Computed values

Q: What does r2SCAN+rVV10 give for Bi1 Cs3 O3 [P2$_1$3, cubic]?
A: The shear modulus is 8 GPa and the Young's modulus is 21 GPa.

Task: estimate the HSE result for MgMnTe2 [I-42d].
Answer: calculated band gap 3.3 eV

Task: estimate the r2SCAN+D3 result for Sb2 Se2 Te1 [R$\bar{3}$m, rhombohedral].
Answer: bulk modulus 33 GPa

Task: estimate the r²SCAN result for shandite Co$_3$In$_2$S$_2$.
Answer: bulk modulus 89 GPa

Task: estimate the r2SCAN+rVV10, from the optical spectrum result for Heusler ScCu2In [Fm-3m].
Answer: plasma energy of the free electrons 4.97 eV

Task: estimate the r²SCAN result for Ba4Ti3O10 [Fmm2] (remark: without LO-TO splitting).
Answer: top optical phonon 653 cm⁻¹

Q: What does HSE06, on the structure from r2SCAN give for Hf1 O4 Sn1 [Cmmm, orthorhombic]?
A: The electronic permittivity in HSE06 is 3.96.

Q: What does GGA-PBEsol give for dimolybdenum trisulfide (Mo$_2$S$_3$) [P2$_1$/m, monoclinic]?
A: The shear modulus is 72 GPa and the Young's modulus is 180 GPa.